Simulation summary

La<sub>3</sub>Ni<sub>2</sub> [I4/mmm] / SevenNet-l3i5 (machine-learned potential) (remark: without LO-TO splitting) / highest optical phonon frequency at Γ 108 cm⁻¹
La<sub>2</sub>PdNiSn<sub>2</sub> [P-6m2] / HSE06 (remark: without LO-TO splitting) / highest optical phonon frequency at Γ 181 cm⁻¹
C14H16N2O6 [P-1], at 8 GPa / PET-MAD-S 1.6+D3(BJ) (machine-learned potential) (remark: without LO-TO splitting) / highest optical phonon frequency at Γ 3668 cm⁻¹
Rh2Pd3Pt3 [C222] / PBEsol (remark: without LO-TO splitting) / highest optical phonon frequency at Γ 235 cm⁻¹
Sr3CoN3 [Cmcm] / MACE-MPA-0 (machine-learned potential) (remark: without LO-TO splitting) / highest optical phonon frequency at Γ 554 cm⁻¹
Cd2Hg2ZnSe5 [I-4m2] / PET-OMAD-S (machine-learned potential) (remark: without LO-TO splitting) / highest optical phonon frequency at Γ 203 cm⁻¹
ordered Sr<sub>0.8</sub>Ca<sub>0.2</sub>Te [R-3m] / SevenNet-l3i5 (machine-learned potential) (remark: without LO-TO splitting) / highest optical phonon frequency at Γ 171 cm⁻¹
Ba<sub>3</sub>SiI<sub>2</sub> [Immm] / PET-MAD-S 1.6 (machine-learned potential) (remark: without LO-TO splitting) / highest optical phonon frequency at Γ 205 cm⁻¹
Xe [P63/mmc], at 3 GPa / rVV10 (remark: without LO-TO splitting) / highest optical phonon frequency at Γ 95 cm⁻¹
KLaHf2O6 [Amm2] / MACE-MPA-0 (machine-learned potential) (remark: without LO-TO splitting) / highest optical phonon frequency at Γ 763 cm⁻¹
Fe<sub>10</sub>InSn [C2/m] / SevenNet-l3i5 (machine-learned potential) (remark: without LO-TO splitting) / highest optical phonon frequency at Γ 266 cm⁻¹
YInC<sub>3</sub>N<sub>6</sub> [Cm] / PET-OMAD-S (machine-learned potential) (remark: without LO-TO splitting) / highest optical phonon frequency at Γ 2090 cm⁻¹
Ir<sub>2</sub>Ga<sub>2</sub>Sn [P-3m1] / r2SCAN (remark: without LO-TO splitting) / highest optical phonon frequency at Γ 230 cm⁻¹
PtAu<sub>15</sub> [P-6m2] / SevenNet-l3i5 (machine-learned potential) (remark: without LO-TO splitting) / highest optical phonon frequency at Γ 128 cm⁻¹
Li2UTe3 [C2/m] / SevenNet-0 (machine-learned potential) (remark: without LO-TO splitting) / highest optical phonon frequency at Γ 212 cm⁻¹
SrIrIn [Pnma] / MACE-MPA-0 (machine-learned potential) (remark: without LO-TO splitting) / highest optical phonon frequency at Γ 148 cm⁻¹
U<sub>2</sub>W [I4/mmm] / PBEsol (remark: without LO-TO splitting) / highest optical phonon frequency at Γ 157 cm⁻¹
ErAlH<sub>6</sub> [R-3m] / SevenNet-l3i5 (machine-learned potential) (remark: without LO-TO splitting) / highest optical phonon frequency at Γ 1772 cm⁻¹
Ga<sub>2</sub>ScAlO<sub>6</sub> [C2/m] / SevenNet-0+D3(BJ) (machine-learned potential) (remark: without LO-TO splitting) / highest optical phonon frequency at Γ 720 cm⁻¹
SrRuTeO<sub>6</sub> [P312] / MACE-MPA-0+D3(BJ) (machine-learned potential) (remark: without LO-TO splitting) / highest optical phonon frequency at Γ 601 cm⁻¹
WRh<sub>2</sub> [I4/mmm] / HSE12s (remark: without LO-TO splitting) / highest optical phonon frequency at Γ 231 cm⁻¹
In<sub>5</sub>BP<sub>3</sub>Sb<sub>3</sub> [P3m1] / PBEsol (remark: without LO-TO splitting) / highest optical phonon frequency at Γ 662 cm⁻¹
Ba2PbTe3 [P-3m1] / PBEsol (remark: without LO-TO splitting) / highest optical phonon frequency at Γ 126 cm⁻¹
Mn<sub>6</sub>ZnGe [P-6m2] / MACE-MPA-0 (machine-learned potential) (remark: without LO-TO splitting) / highest optical phonon frequency at Γ 242 cm⁻¹